Simulation summary

Compound, Space group, Case, Functional, Remark, Formation enthalpy [eV atom⁻¹]
Mg2Al3GaTe8, #5, -, revTPSS, doubtful: it includes the strain energy of another functional's geometry, -0.54
ZrPt2S2Se4, #156, -, r2SCAN+rVV10, doubtful: it includes the strain energy of another functional's geometry, -0.87
VCr, #227, -, DFT-HSE06, doubtful: it includes the strain energy of another functional's geometry, 0.48
PtSSe, #12, "sheet, 1 layer thick", r2SCAN+D3(BJ), -, -0.38
In5AlP2As4, #156, -, DFT (LDA), doubtful: it includes the strain energy of another functional's geometry, -0.22
LiFeCl4, #82, -, SCAN+rVV10, doubtful: it includes the strain energy of another functional's geometry, -1.45
Pt8Sb, #139, -, SCAN+rVV10, doubtful: it includes the strain energy of another functional's geometry, -0.06
TiV3, #63, -, DFT-HSE06, doubtful: it includes the strain energy of another functional's geometry, 0.07
Zr3S2Te4, #146, -, DFT (LDA), doubtful: it includes the strain energy of another functional's geometry, -1.13
VMoF6, #148, -, r2SCAN+rVV10, doubtful: it includes the strain energy of another functional's geometry, -2.95
PdNb2Te6, C2/m, -, r2SCAN+D3(BJ)-ATM, -, -0.47
ordered SrMg0.5Zn0.5, #160, -, SevenNet-0 (machine-learned potential), -, -0.15